Simulation summary

At the HSE06 level, Ba2Fe2OS2F2 (I4/mmm) shows a theoretical minimum direct band gap of 3.20 eV.

At the HSE06 level, C11H8AgN3O3S (P-1) shows a theoretical minimum direct band gap of 3.80 eV and a theoretical band gap with SOC of 3.78 eV.

According to HSE06, Rb3Pm2SmO6 (C2/m) (remark: 4f levels left out) has a theoretical minimum direct band gap of 4.97 eV.

At the HSE06 level, RhSbO4 (I41md) shows a theoretical minimum direct band gap of 2.15 eV, a theoretical band gap with SOC of 1.98 eV and a theoretical smallest same-k valence-to-conduction gap with SOC of 2.14 eV.